DFT results

compound; space group; functional; remark; mixing energy relative to In3Al2PAs4 and Ga3Al2PAs4 in the Cm structure [meV atom⁻¹]
In2GaAl2PAs4; Cm; PBEsol+D3(BJ); doubtful: it includes the strain energy of another functional's geometry; 6.009